LaHf₂Zn [P4/mmm] was studied in r2SCAN+D3(BJ)-ATM, where its DOS near EF (about ±0.2 eV) equals 0.615 states/eV per atom and its mean magnitude of the group velocity on the Fermi surface equals 3.416 10⁵ m/s.
Y₃ZnGa₃Ge₂ [P-62m] was studied in DFT-LDA, where its DOS near EF (about ±0.2 eV) equals 0.363 states/eV per atom.